Computed values

crystal & space group & case & method & remark & enthalpy relative to the P4/nmm structure [meV/atom] \\
\hline
intermetallic ZrNi & R$\bar{3}$m, no. 166 & at 7.5 GPa & MS2 & doubtful: it includes the strain energy of another functional's geometry & 172.2 \\